Simulation summary

formula	system	theory	remark	initial-state Zn 1s binding-energy shift (relative to its element's mean in the defect-free film) [eV]	initial-state Zn 1s binding-energy shift (relative to the same atom without the defect) [eV]
amorphous indium gallium zinc oxide with an atomic ratio of In:Ga:Zn = 2:1:3	Zn atom (bonded to 4 O; 3.86 Å from the defect) at an O vacancy (charge 0; the missing O was bonded to 2 In, 1 Ga and 1 Zn; nearest metals In at 2.3 Å, In at 2.4 Å, Zn at 2.5 Å, Ga at 3.0 Å and Zn at 3.2 Å)	r2SCAN	not checked against measurements; a learned potential made the glass; with the core hole its sign may differ	-0.38	0.01
amorphous oxide of In and Zn in the atomic ratio 1:2	Zn atom (bonded to 4 O; 3.27 Å from the defect) at interstitial H (charge -1; as a hydroxyl; nearest metals Zn at 2.2 Å, Zn at 2.2 Å, Zn at 2.6 Å, In at 2.7 Å and In at 2.9 Å)	r2SCAN	not checked against measurements; a learned potential made the glass; it may ionize in a larger cell; metals trap two of the electrons, and in HSE06 such forms are almost never as stable as charge +1; without the cell's charged background, about 0.2 eV higher per unit of positive charge; with the core hole its sign may differ	-0.03	-0.04
amorphous Ga-Zn oxide (Ga:Zn = 1:5)	Zn atom (bonded to 4 O; 3.11 Å from the defect) at an O vacancy (charge +2; the missing O was bonded to 5 Zn; nearest metals Zn at 2.3 Å, Zn at 2.3 Å, Zn at 2.4 Å, Zn at 2.6 Å and Zn at 2.7 Å)	r2SCAN	not checked against measurements; a learned potential made the glass; includes a lasting rearrangement of the glass; without the cell's charged background, about 0.2 eV higher per unit of positive charge; with the core hole its sign may differ	0.13	-0.12
amorphous oxide of In and Zn in the atomic ratio 1:5	Zn atom (bonded to 3 O; to 4 O without the defect; 3.49 Å from the defect) at interstitial H (charge -1; as a hydroxyl; nearest metals Zn at 2.2 Å, Zn at 2.3 Å, Zn at 2.4 Å, Zn at 2.4 Å and Zn at 2.5 Å)	r2SCAN	not checked against measurements; a learned potential made the glass; metals trap two of the electrons, and in HSE06 such forms are almost never as stable as charge +1; includes a lasting rearrangement of the glass; without the cell's charged background, about 0.2 eV higher per unit of positive charge; with the core hole its sign may differ	0.61	0.04